We ran transition-state theory on HSE06-D3(BJ)//r²SCAN+rVV10 on the reaction O-H* + HfCp2Cl2 → O-Hf(C5H5)Cl2* + CpH (HfCp2Cl2 = dichlorobis(cyclopentadienyl)hafnium) at a full inhibitor layer of (dimethylamino)trimethylsilane (bound by SiMe3(NMe2) + H* → SiC3H9* + C2H7N; 2.5 per nm²), less one molecule per cell, on a-HfO<sub>2</sub> with a surface OH coverage of 6.7 per nm² (1.19 nm² cell, gas at 10 Pa) (remark: not checked against measurements; from a constrained structure, not a true saddle; one patch of a glass that a learned potential made; with estimated vibrations) and found that its log10 of the forward rate constant from the adsorbed state (s⁻¹) at 250 °C is -13.1.
When HCO* → CH* + O* on Al/Ir-terminated IrAl(110) is calculated with rev-vdW-DF2 (remark: this method missed its lab check), the activation energy from the adsorbed reactant is 1.07 eV.
We ran r²SCAN+rVV10 on Cr adatom on suspended single-layer 1H-MoS<sub>2</sub> with a single Re_Mo substitution (remark: not checked against measurements; the top is a crossing of two electronic states; assumes that the spin changes freely) and found that its cross-layer diffusion barrier starting at the landing site is 1.88 eV.
When the reaction Ru(PhEt)(chd)* + O* → Ru(PhEt)* + cyclo[CH(O)CH2CH2CHCHCH]* on Ru(0001) precovered with 7.5 O per nm² (1.59 nm² cell, PhEt: ethylbenzene, chd: 1,3-cyclohexadiene) is calculated with r²SCAN+rVV10//rev-vdW-DF2 (remark: the same calculation in rev-vdW-DF2 missed its lab check on clean surfaces' barriers; only an estimate, as no saddle converged), the E<sub>TS</sub> − E<sub>IS</sub>, with the reactants adsorbed separately as the initial state is 2.39 eV.
When the aqueous cleavage of the Si-H bond of Si(SiH3)(NH2)(OH)-H (a cluster model of silicon with nitrogen) by water (3 further explicit waters, in pure water, associative path) is calculated with ωB97M-V/SMD//B3LYP-D4 (remark: this method missed its lab check), the ΔG of the reactant complex vs. separated reactants (25 °C) is 17.3 kJ mol⁻¹, the ΔG<sub>TS1</sub> vs. isolated reactants (Si–O bond making plus 2 H transfers, T = 25 °C) is 60.8 kJ mol⁻¹, the Gibbs energy of the addition intermediate at 25 °C measured from the isolated reactants is -5.2 kJ mol⁻¹, the G(TS2) − G(separated reactants) for Si–H cleavage with 2 H transfers at 25 °C is 81.4 kJ mol⁻¹ and the ΔG of the product complex vs. separated reactants (25 °C) is -90.0 kJ mol⁻¹.
When an O vacancy with 2 neighboring O replaced by 2 N, near the a-HfO<sub>2</sub>/a-In<sub>2</sub>O<sub>3</sub> interface (2.4 Å into the amorphous In2O3 from interface 1) is calculated with HISS (remark: one site in one model; the glass itself may hold the carrier; a nearby site is lower; a lower state of another sort isn't counted; the same calculation in HSE06 missed its lab check), the (+3/+2) charge transition level above the a-In<sub>2</sub>O<sub>3</sub> VBM is 2.04 eV.
When the gas-phase reaction SiH3F → SiHF + H2 is calculated with ωB97M(2)//PBE0-D3(BJ) (remark: the same calculation in ωB97M-V missed its lab check on main-group barriers), the ΔH‡(298 K), single step is 287.4 kJ mol⁻¹.
We ran ωB97M-V//ωB97X-D3(BJ) on the reaction AsCl<sub>2</sub>(NCO)⁺(g) → AsCl<sub>2</sub>⁺(g) + NCO(g) (remark: not checked against measurements) and found that its fragmentation energy at 0 K is 1.59 eV.
We ran transition-state theory on HSE06-D3(BJ)//r²SCAN+rVV10 on the reaction Ru(cymene)(chd) → C16H21Ru* + H* (by C-H scission; Ru(cymene)(chd) = (1,3-cyclohexadiene)(p-cymene)ruthenium) on Cu native-oxide surrogate, Cu<sub>2</sub>O(100) with 5.6 bridging OH per square nanometer (1.43 nm² cell, gas at 10 Pa) (remark: r2SCAN+rVV10 missed its lab check on sticking probabilities; a lower path may exist; crowded by its periodic images; with estimated vibrations) and found that its log10 of the forward rate constant from the adsorbed state (s⁻¹) at 250 °C is -4.7.
When the reaction CH3OH* → CH3O* + H* on Ir(111) precovered with 13.6 F per nm² (1.03 nm² cell) is calculated with RPBE//rev-vdW-DF2 (remark: any barrier to entering the layer is left out), the saddle-point energy with respect to the gaseous reactant is 0.86 eV.
We ran scalar-relativistic r²SCAN on the Cd + Tl system (two neutral atoms in free space) (lowest electronic state found) and found that its energy spacing of the two most stable electronic configurations identified at an interatomic distance of 0.6 Å is 0.06 eV, its energy spacing of the two most stable electronic configurations identified at an interatomic distance of 0.9 Å is 0.81 eV, its energy spacing of the two most stable electronic configurations identified at an interatomic distance of 1 Å is 0.09 eV, its energy spacing of the two most stable electronic configurations identified at an interatomic distance of 1.2 Å is 0.04 eV, its energy spacing of the two most stable electronic configurations identified at an interatomic distance of 1.4 Å is 0.80 eV and its energy spacing of the two most stable electronic configurations identified at an interatomic distance of 1.5 Å is 0.24 eV.
When Fe adatom on a free-standing 1T-PtS<sub>2</sub> monolayer containing a single top-layer S vacancy is calculated with HSE06+rVV10 on r²SCAN+rVV10 geometries (remark: the same calculation in r2SCAN+rVV10 missed its lab check), the saddle-point energy for permeation relative to the free atom is -1.67 eV and the relative energy of the pass-through transition state (zero: adatom on pristine sheet) is -0.08 eV.
We ran r²SCAN+rVV10 on a C atom (in CO2; bonded to 2 O, and to Si of the surface) of reacted CO2 (inserted into a surface Si-Si bond) on H/Si(100)-(2×1) (1 ML, one H per dimer atom) (coverage 0.85 per nm²) (remark: other products may be lower) and found that its shortest C-O bond distance is 1.20 Å, its max. C-O bond distance is 1.36 Å, its C(adsorbate)-Si(surface) bond distance is 1.94 Å and its height along the surface normal, measured from the adsorbate-free slab's topmost heavy atom is 1.5 Å.
When sodium adatom on a free-standing trigonal-prismatic (2H) MoS<sub>2</sub> monolayer is calculated with HSE06 (remark: a carrier spreads over the cell; such sites, shapes and spins missed their lab check), the total magnetic moment (spin only) in charge state 0 is 1 μ_B, the nearest-neighbour Na–S distance in charge state 0 is 2.77 Å, the perpendicular height of the Na atom above the sheet's outermost atomic plane for q = 0 is 2.05 Å and the Na Bader charge, charge state 0 is 0.90 e.
When an In atom (bonded to 6 O at 2.04 to 2.43 Å) in amorphous InGaZnO<sub>4</sub> quenched at 3 K/ps (defect-free, quenched sample 5) is calculated with LAK on r²SCAN geometries (remark: such values missed their lab check, which had only other elements; a learned potential made the glass), the ¹¹⁵In quadrupolar coupling constant C_Q is -288 MHz.
We ran ωB97M-V//ωB97X-D3(BJ) on the gas-phase ion-pair formation e⁻ + SiPh(OMe)3 → Si(OMe)3⁺ + Ph⁻ + e⁻ (remark: not checked against measurements) and found that its thermodynamic threshold (T = 0 K) is 9.51 eV.
When the gas-phase reaction Al(CH3CH(CH3)O)(CH3)2 + SiH(NH2)3 → AlH(CH3)2 + Si(NH2)3(OCH(CH3)2) (second reactant: a molecular model of a hydride on nitride; surface modeled: silicon nitride) is calculated with r²SCAN-D4//ωB97X-D3(BJ) (remark: not checked against measurements), the enthalpy of reaction at 298 K is 23.4 kJ mol⁻¹.
When L12 Ni<sub>3</sub>Ge (r2SCAN structure) is calculated with r²SCAN+SOC + Boltzmann transport with a constant relaxation time (remark: the same calculation in r2SCAN missed its lab check on Hall coefficients for a constant mean free path; the mean Hall coefficient's sign depends on the scattering that is assumed), the ordinary Hall coefficient R<sub>0</sub> in the weak-field limit at 295 K (negative for electron-like carriers) is -8.84 ×10⁻¹⁰ m³/C.
When dissociative ionization of gaseous HOCl into ClO + H⁺ + 2 e⁻ by electron impact is calculated with CCSD(T)//ωB97X-D3(BJ) (remark: not checked against measurements), the thermodynamic threshold (T = 0 K) is 17.64 eV.
We ran rev-vdW-DF2 on gaseous CdCl2 (from the crystal with space group R-3m, 1 formula unit per primitive cell) and found that its permanent electric dipole moment (μ) is 0.00 D and its lowest harmonic vibrational frequency is 84 1/cm.
When the aqueous cleavage of the Si-O bond of Si(CH2Cl)(OH)2-OSiH3 (a cluster model of a low-k film or a silane's monolayer) by HF (3 further explicit waters, etchant at 1 mol/L, associative path) is calculated with PBE0-D3(BJ)/SMD//B3LYP-D4 (remark: this method missed its lab check), the maximum Gibbs energy rise from the reactants or any minimum to a later transition state at 25 °C is 55.7 kJ mol⁻¹ and the common logarithm of the transition-state theory (TST) rate per bond per second in 1 molar etchant at 25 °C is 3.0.
We ran transition-state theory on r²SCAN-D4//PBE0-D3(BJ) on the gas-phase reaction AlEt2Cl + HF → AlEt2F + HCl (remark: not checked against measurements; the saddle lies below the separated products; the reactants first form a complex; the barrier from the reactants' complex may be much higher) and found that its log10 of the pseudo-first-order rate coefficient (s⁻¹) at 400 °C under 100 Pa of the co-reactant is 6.4.
When tetragonal (P42/nmc) Hf<sub>0.5</sub>Zr<sub>0.5</sub>O<sub>2</sub> co-doped with Y on 3.12% and Ga on 3.12% of the cation sites, with compensating vacancies on 1.56% of the O sites (stress-free, one quasi-random Hf15Zr15YGaO63 cell) is calculated with LDA (remark: the same calculation in r2SCAN+rVV10 missed its lab check), the total energy difference with respect to the polar Pca2_1 polymorph is 1.0 meV per formula unit.
When an O atom (bonded to 1 In and 3 Zn; 3.98 Å from the defect) at interstitial H (charge -1; as a hydroxyl; nearest metals Zn at 2.4 Å, Zn at 2.4 Å, Zn at 2.6 Å, Zn at 2.8 Å and Zn at 2.9 Å) in amorphous oxide of In and Zn in the atomic ratio 1:5 is calculated with LAK on r²SCAN geometries (remark: such values missed their lab check; a learned potential made the glass; it may ionize in a larger cell; metals trap two of the electrons, and in HSE06 such forms are almost never as stable as charge +1; includes a lasting rearrangement of the glass), the ¹⁷O C_Q is -1.49 MHz.